Calculated properties

Compound	Symmetry	Theory	Remark	Net magnetic moment [μB/atom]
K2BeSi4	Pmmn	r2SCAN	-	0.00
Ti2La2O7	#4	r²SCAN+U	-	0.00
CdK2SiSe4	#29	r²SCAN+rVV10	-	0.00
Si31C33	P3m1	r2SCAN	-	0.00
Ni2PaDyB8	#139	r2SCAN	4f moments left out	0.00
Sn2CaO5	#63	HSE06	-	0.00
PbPdTi	#216	r²SCANh	-	0.00
In2CuAsS2	#119	r2SCAN	-	0.00
HfS	#194	rev-vdW-DF2	-	0.00
NaAsP2S6	#4	r2SCAN	-	0.00
Ni4B3	Pnma	r2SCAN	-	0.00
TlSbO3	P6322	r²SCAN+rVV10	-	0.00
PdNiO2	#166	r2SCAN	the magnetic order is undecided	0.26
CdBiO2I	#62	HSE06+D3	-	0.00
HfMnNi4Ga2	R-3m	r2SCAN	-	0.56
La3Cu9Zn2	Immm	r2SCAN	-	0.00